{"formula": "Cs₂GeP₂", "sg": "Ibam", "case": "-3.6% biaxial strain parallel to (100)", "xc": "PBEsol+D3", "average volume per atom [Å³ per atom]": 30.8}
{"formula": "Bi₂O₂S", "sg": "Pnnm", "case": "under uniaxial strain of +1% in the [001] direction", "xc": "PET-MAD-S 1.6 (machine-learned potential)", "average volume per atom [Å³ per atom]": 18.0}
{"formula": "ordered Ga₀.₆Al₀.₄P", "sg": "I-4m2", "xc": "GFN1-xTB (tight binding)", "average volume per atom [Å³ per atom]": 22.0}
{"formula": "H₂HgNCl", "sg": "Pmma", "case": "under uniaxial strain of +0.5% in the [010] direction", "xc": "r2SCAN+D3(BJ)", "average volume per atom [Å³ per atom]": 15.0}
{"formula": "Rb₄Pd₂Se₃S", "sg": "Cm", "xc": "r²SCAN", "average volume per atom [Å³ per atom]": 28.8}
{"formula": "CsZnAs", "sg": "C2/m", "xc": "r²SCAN", "average volume per atom [Å³ per atom]": 33.1}
{"formula": "MnCoIrSn", "sg": "Pmmm", "xc": "DFT-LDA", "average volume per atom [Å³ per atom]": 13.8}
{"formula": "SrAgGa₃", "sg": "Fmm2", "xc": "r²SCAN", "average volume per atom [Å³ per atom]": 21.3}
{"formula": "Sr₅MgO₆", "sg": "C2/m", "case": "+3% biaxial strain parallel to (100)", "xc": "GGA-PBEsol", "average volume per atom [Å³ per atom]": 16.2}
{"formula": "MgCdZn₃Se₅", "sg": "R3m", "xc": "SevenNet-0 (machine-learned potential)", "average volume per atom [Å³ per atom]": 25.5}
{"formula": "HgAlInSe₄", "sg": "I-4", "xc": "PET-OMAD-S (machine-learned potential)", "average volume per atom [Å³ per atom]": 27.1}
{"formula": "Cs₂RbZn₃H₉", "sg": "R-3m", "xc": "HSE", "average volume per atom [Å³ per atom]": 14.6}
{"formula": "CaAg₃Ga₂", "sg": "Cmmm", "xc": "r²SCAN", "average volume per atom [Å³ per atom]": 19.5}
{"formula": "IrCo₂Al₂Ga", "sg": "I4/mmm", "xc": "r²SCAN", "average volume per atom [Å³ per atom]": 12.2}
{"formula": "Zr3Si3N8", "sg": "R-3m", "xc": "vdW-DF3-opt2", "average volume per atom [Å³ per atom]": 11.0}
{"formula": "Ti5WIn2", "sg": "I4/mmm", "xc": "HSE", "average volume per atom [Å³ per atom]": 17.6}